Calculated properties

formula & space group & case & theory & remark & result & measured \\
\hline
ZrTiNbN3 & Imm2 & - & RPBE & - & N(E) within ~0.2 eV of EF 0.412 states/eV per atom & - \\
BiSb3Te6 & R3m & - & revPBE+D3 & - & average volume per atom 33.6 Å^3/atom & - \\
HfGeSi2O8 & P222_1 & - & r2SCAN & - & average volume per atom 10.3 Å^3/atom & - \\
MgGa2GeN4 & Pmm2 & +1% biaxial strain in the (001) plane & PBEsol & - & calculated energy gap 0.92 eV & - \\
Cd3ZnTe4 & Cm & -3% biaxial strain in the (001) plane & GLLB-SC & - & conduction-band effective mass 0.09 m₀ & - \\
SnGe4STe4 & R3m & +1.5% biaxial strain in the (11-20) plane & r²SCAN+rVV10 & doubtful & direction-averaged hole mass mh (harmonic mean) 0.179 m₀ & - \\
WVTe4 & - & sheet & LDA & - & N(E) within ~0.2 eV of EF 0.482 states/eV per atom & - \\
Na2ZnSe2 & Ibam & - & PBE & - & conduction-band effective mass 0.18 m₀ & - \\
VSiCSn & P3m1 & - & rev-vdW-DF2 & - & mass density 5.431 g/cm3; ⟨dNN⟩ 2.224 angstrom; lattice parameter along the a axis 3.163 angstrom; c 22.20 angstrom; average first-shell bond length around the V site 2.550 angstrom & - \\
CuInO2 & P4mm & - & LAK & - & N(E) within ~0.2 eV of EF 0.351 states/eV per atom; average electron speed at the Fermi level 5.034 10⁵ m/s & - \\
WS2 & P6_3/mmc & -1.5% uniaxial strain along [1-100] & PBE+D3(BJ) & - & average transverse strain 0.255 % & - \\
HfTe2 & P-3m1 & - & PBE+D3(BJ) & - & lattice parameter along the a axis 3.882 angstrom; c 6.559 angstrom; mass density 8.411 g/cm3; ⟨dNN⟩ 2.870 angstrom; minimum first-shell distance around Hf 2.870 angstrom; maximum first-shell bond length around hafnium 2.870 angstrom & a = 3.95, c = 6.69 Å (1T) \\